1. Al₂AsGa₂N₂P (space group #6), (3,3) superlattice: PBEsol mean nearest-neighbour (NN) separation for gallium 2.032 Å, mean nearest-neighbour (NN) separation for aluminum 1.951 Å